crystal & space group & functional & bandgap calculated with the DD-RSH-CAM functional [eV] \\
\hline
Y$_2$BaO$_4$ & Pnma, orthorhombic & DD-RSH-CAM & 6.15 \\
GaMg$_2$AgSe$_4$ & Pmn2$_1$, orthorhombic & DD-RSH-CAM & 3.27 \\